First-principles data

cubic AgAuSb (#216), 121Sb Mössbauer effect by r2SCAN → isomer shift at Sb nuclei (InSb standard) -1.73 mm/s, Sb quadrupole coupling constant 0.00 mm/s
tetragonal La2RuIrB2N2 (#115) by r2SCAN → computed energy gap including spin-orbit interaction 0.00 eV
C8H10N4NiO6 (P21/c) by r²SCAN+rVV10 → 3d orbital population per Ni atom (occupied states) 8.3, occupied Ni 3d band centre relative to the VBM -1.26 eV, 2p orbital population per C atom (occupied states) 2.4, occupied C 2p band centre relative to the VBM -5.97 eV, 2p orbital population per O atom (occupied states) 4.8, occupied O 2p band centre relative to the VBM -4.25 eV
orthorhombic La2FeC (#71) by r²SCAN+rVV10 → plasma frequency 2.30 eV, r.m.s. Fermi speed 3.02 ×10⁵ m/s, electrical resistivity times electron MFP 30.3 ×10⁻¹⁶ Ω m², smallest intraband plasma frequency 1.77 eV, highest plasma frequency ωp in any direction 2.68 eV, ρ × λ (best axis) 25.5 ×10⁻¹⁶ Ω m²
triclinic C9H4OF4 (#1) by r²SCAN+rVV10 → conduction-band effective mass 3.70 m_0
orthorhombic MnRuP (#62) by r2SCAN → plasma frequency 0.38 eV, r.m.s. Fermi speed 1.56 ×10⁵ m/s, electrical resistivity times electron MFP 600 ×10⁻¹⁶ Ω m², smallest intraband plasma frequency 0.25 eV, highest plasma frequency ωp in any direction 0.44 eV, ρ × λ (best axis) 467 ×10⁻¹⁶ Ω m²
orthorhombic IST (#71) by r²SCAN+rVV10 → mean imaginary dielectric constant ε₂ due to interband transitions at wavelengths of 800 to 2500 nm 11
SnB5O7F3 (Cmc21) by r2SCAN → shear modulus μ 26.1 GPa, Young's modulus E 64.5 GPa, Poisson coefficient 0.24, density ρ 3.24 g cm⁻³, K 36.6 GPa, universal elastic anisotropy index 6.6
orthorhombic Hg3PuO2F6 (#65) by r²SCAN+rVV10 → hole mass along the b-axis 1.9 m_0, a-axis hole effective mass 2.1 m_0, c-axis hole effective mass 12 m_0
C10H14CdN8O2 (P-1) by r²SCAN+rVV10 → shear modulus μ 5.6 GPa, Young's modulus E 14.8 GPa, Poisson coefficient 0.33, density ρ 1.85 g cm⁻³, K 12.8 GPa, universal elastic anisotropy index 4.1
rhombohedral Li4UTi3S8 (#166) by r2SCAN → magnitude of the U spin magnetic moment with spin-orbit coupling 1.76 μ_B, magnitude of the Ti spin magnetic moment with spin-orbit coupling 0.99 μ_B
cubic ScTiCo4 (#216) by r2SCAN → elastic stiffness constant C11 192 GPa, elastic stiffness constant C12 138 GPa, elastic stiffness constant C44 90.0 GPa